Simulation summary

Within WC, a tungsten substitutional on titanium in TiCo2Be in #225 (25% W) (remark: doubtful) is found to have a N(E) within ~0.4 eV of EF of 0.527 states/eV per atom.

RbLuOS in #160 was studied in DFT (PBE), where its frequency of the lowest Γ-point optical mode (negative values denote imaginary frequencies) equals 64.69 cm⁻¹.

MgAl4 in #12 was studied in DFT (PBEsol), where its smallest interatomic separation equals 2.848 Å.

the (0 1 0) ZrTiGe2 surface in #38 (3.9 Å film) was studied in DFT (PBE), where its E_surf equals 1.60 J m⁻².

Within PBE+D3, a neutral In vacancy (next to 4 P) in In3P2As in I-4m2 (30-atom cell, from the pure elements) (remark: doubtful: it includes the strain energy of another functional's geometry) is found to have a defect formation enthalpy ΔHf of 4.00 eV.

the (0001) hcp Ag surface in #194 (9.7 Å film) was studied in WC, where its electron work function equals 4.59 eV. In experiments on Ag (phase not stated), the work function is 4.26 eV (relatively uncertain value, photoemission).

A (11-20) slab of TaN (about 7 Å thick, with W for the outermost Ta) was studied in DFT-LDA, where its electron work function equals 5.05 eV.

Within HSE06@PBE, a cadmium substitutional on magnesium (site 1 of 2) in Mg3Zn2O5 in #139 (1 in 15) is found to have a computed widest DOS gap near the Fermi level EF of 3.896 eV and a computed energy of the lowest unoccupied state relative to the highest occupied state of 3.896 eV.

Cd2PI in #160 was studied in DFT (PBEsol), where its mean atomic volume equals 30.9 Å³ per atom.

A freestanding sheet of BiTaS2Se2 in #8 (1 layer) was studied in PBE+D3(BJ), where its N(E) within ~0.2 eV of EF equals 0.221 states/eV per atom.

A sheet of HfSe2 was studied in DFT (PBEsol), where its electron affinity equals 5.04 eV.

the (0 0 1) Ta2NbGe6 surface in #21 (6.8 Å film) was studied in DFT (PBE), where its electron work function equals 4.35 eV.